Calculated properties

1. H2CdO2, sheet, +1% biaxial strain in its plane: PBEsol geometric thickness (center to center of the outermost atoms) 4.093 angstrom, shortest center-to-vertex distance in the Cd coordination polyhedron 2.315 angstrom, longest Cd–neighbour distance in the first coordination sphere 2.315 angstrom